First-principles data

Q: What does PBEsol ΔSCF on r²SCAN geometries give for C on Al's site next to Ga on Al's site in alpha-Al2O3 [R-3c] (charge +1, atom: C with 3 O at 1.30 Å, part of the defect) (remark: such values missed their lab check; less sure, as charge may have moved towards the hole)?
A: The C 1s binding energy minus that of carbon substituting for aluminum in charge state +1 is -0.03 eV.

Task: estimate the PBEsol result for interstitial fluorine atom at the 1/2⟨111⟩ screw dislocation in Nb [#229] (Burgers vector b = 1/2⟨111⟩, ξ = ⟨111⟩, linear defect density of 1 per 8.5 Å).
Answer: distance between F and its closest neighboring atom in the bulk 2.08 Å and Löwdin charge of F in the bulk -0.33 e

Task: estimate the DD-PBE0 on HSE06 geometries result for a substitutional Mg dopant in Si (defect charge +1, electron spin 3/2, local symmetry close to Td).
Answer: summed spin population Σρ(Mg) 0.30 electrons and summed spin population Σρ(Si) 2.70 electrons

Q: What does LAK on r²SCAN geometries give for an O atom (bonded to 1 In, 1 Ga and 2 Zn at 1.93 to 2.15 Å) in amorphous InGaZnO4 (defect-free, quenched sample 3) (remark: such values missed their lab check; a learned potential made the glass)?
A: The C_Q(¹⁷O) is 2.56 MHz.

Task: estimate the LDA on r²SCAN+rVV10 geometries result for V_O point defect at the 180° DW on (010) in o-HfO₂ (Pca2_1) (wall without tetragonal-mode reversal or polar-layer shift, moving with O kept inside its metal tetrahedron, one q = +2 defect per 53 Å² of wall, located at (0.25, 0.25, 0.25) in the non-polar parent cell, 4-fold O site) (remark: not checked against measurements; the wall slides freely from some places; uncorrected for its images' field, which can attract the wall).
Answer: largest overall uphill energy for the domain wall to get past the defect, easier of the two directions 1.049 eV and maximum cumulative energy rise as the domain wall passes the defect, harder direction 1.049 eV

Task: estimate the r²SCAN ΔSCF on r²SCAN+rVV10 geometries result for a Cl atom (bonded to 3 Rh of the surface) of the adsorbed product of the step TiCl4 → TiCl3* + Cl* on bare Rh(111) surface (surface concentration Γ = 1.01 nm⁻²) (remark: not checked against measurements; the product may have lower forms).
Answer: Cl 2p3/2 core-electron binding energy shift (ΔCEBE) relative to Cl bound to Ti in an isolated TiCl₄ molecule once the adsorbate-free substrate's work function is added -2.36 eV, ΔBE_initial(Cl 2p3/2) vs. Cl bonded to Ti in TiCl₄(g), with Φ of the adsorbate-free surface added 0.64 eV and final-state contribution to the Cl 2p3/2 core-level shift relative to Cl bonded to Ti in gas-phase TiCl₄, with the work function of the adsorbate-free surface added -3.00 eV

Q: What does r²SCAN+rVV10//rev-vdW-DF2 give for the reaction CH3CNCH* + O* → CH2CNCH* + OH* on Ir(111) (remark: not checked against measurements)?
A: The ΔE of reaction with adsorbates at infinite separation is 0.18 eV.

Task: estimate the transition-state theory on ωB97M-V//r²SCAN+rVV10 with a CCSD(T) cluster correction result for the ligand transfer F* + BCl3 → Cl* + BFCl2, which hands Cl to a top Si atom (originally bonded to 3 O and 1 F) on amorphous SiO2 with 4.1 F per nm² (1.45 nm² cell) (remark: r2SCAN+rVV10 missed its lab check on barriers; one patch of a glass that a learned potential made).
Answer: log10 r (r in s⁻¹ per free site) from the gas phase at 1 Torr, 150 °C -15.3, log10 r (r in s⁻¹ per free site) from the gas phase at 1 Torr, 250 °C -12.2, log10 r (r in s⁻¹ per free site) from the gas phase at 1 Torr, 350 °C -10.1, base-10 logarithm of the forward rate constant in s⁻¹ at 150 °C, with the adsorbed state as the initial state -9.5, base-10 logarithm of the forward rate constant in s⁻¹ at 250 °C, with the adsorbed state as the initial state -5.5 and base-10 logarithm of the forward rate constant in s⁻¹ at 350 °C, with the adsorbed state as the initial state -2.8

Task: estimate the optB88-vdW//rev-vdW-DF2 result for the reaction RuCp2* + O* → Ru(cyclo[CCHCHCHCH])(Cp)* + OH* on Ru(0001) precovered with 10.1 O per nm² (1.59 nm² cell) (remark: the same calculation in rev-vdW-DF2 missed its lab check on clean surfaces' barriers; the clean surface was searched harder than the layer; it binds differently on the clean surface; the clean surface's cell may differ in width).
Answer: transition-state destabilisation relative to the clean surface, both energies referenced to the gas (positive = less stable) 1.25 eV

Q: What does HSE06 on r²SCAN geometries give for an O atom (bonded to 1 In, 1 Ga and 2 Zn; 2.82 Å from the defect) at an O vacancy (charge +2; the missing O was bonded to 2 In and 1 Zn; nearest metals In at 2.3 Å, In at 2.4 Å, Zn at 2.8 Å, In at 2.8 Å and In at 3.1 Å) in a-In–Ga–Zn–O with cation ratio In:Ga:Zn = 2:1:2 (remark: such values missed their lab check; a learned potential made the glass)?
A: The C_Q(¹⁷O) is 2.51 MHz.

Q: What does r²SCAN+rVV10 give for one Ni atom on free-standing monolayer 1H-MoTe2 with O in place of one Te of the upper face (at the transition state for passing through)?
A: The deformation energy of the sheet is 1.61 eV.

Task: estimate the r²SCAN+rVV10 result for the band of the Hf-N stretch of NH2 bonded to Hf (mixed with the rock of NH2 bonded to Hf and Si; motion of the slab's own bonds; one mode per cell) at the reacting site after the step N-HfCl3* + NH3 → N-HfCl2(NH2)* + HCl (earlier: HfCl4 binds at N-H and loses Cl as HCl) on β-phase Si₃N₄ (0001) surface with areal densities of 6.0 NH₂/nm² and 6.0 NH/nm² (computational cell 1.5 nm² in area) (remark: such values missed their lab check in r2SCAN+rVV10; the product may have lower forms; less sure, as it couples to atoms that were held).
Answer: ν̃_harm 505 cm^-1

Q: What does r²SCAN+rVV10//rev-vdW-DF2 give for an adlayer of NiCp on Ni/Si-terminated NiSi(111) (slab area 1.54 × 10⁻¹⁴ cm² per cell) (remark: not checked against measurements)?
A: The mean formation energy per adsorbate at 0.6 per nm², against Ni(s), CH₄(g) and H₂(g) is 4.59 eV, the mean formation energy per adsorbate at 1.3 per nm², against Ni(s), CH₄(g) and H₂(g) is 4.63 eV, the mean formation energy per adsorbate at 1.9 per nm², against Ni(s), CH₄(g) and H₂(g) is 4.66 eV, the mean formation energy per adsorbate at 2.6 per nm², against Ni(s), CH₄(g) and H₂(g) is 4.69 eV, the mean formation energy per adsorbate at 3.2 per nm², against Ni(s), CH₄(g) and H₂(g) is 4.99 eV and the mean formation energy per adsorbate at 3.9 per nm², against Ni(s), CH₄(g) and H₂(g) is 5.24 eV.

Q: What does rev-vdW-DF2//r²SCAN+rVV10 give for MoO2Cl2 adsorbed on a full inhibitor layer of acetic acid (bound by AcOH → C2H3O* + O* + ½ H2; 3.9 per nm²) on bare Mo(110) (1.54 nm² cell) (remark: not checked against measurements)?
A: The adsorption energy of the intact molecule, negative when bound is -1.71 eV.